Calculated properties

Within AFQMC, BaSrSbCl (space group R3m) is found to have a cohesive energy of 3.746 eV atom⁻¹.